Calculated properties

- 3C-SiC (F-43m), Ge on C's site: r²SCAN nearest-neighbour Ge–Si distance, charge state +1 2.16 Å, Ge displacement from the ideal lattice site, charge state +1 0.05 Å, nearest-neighbour Ge–Si distance, charge state 0 2.17 Å, Ge displacement from the ideal lattice site, charge state 0 0.00 Å